Simulation summary

Task: estimate the LDA result for the (10-10) surface of L11 NiCu (R-3m) (film 3.5 angstroms in thickness).
Answer: surface energy 2.5 J/m2

Q: What does HSE06@PBE give for a neutral F vacancy in Mg3NF3 (Pm-3m) (28-atom cell)?
A: The net spin moment of the cell is 1 μB and the largest spin moment on one atom is 0.020 μB.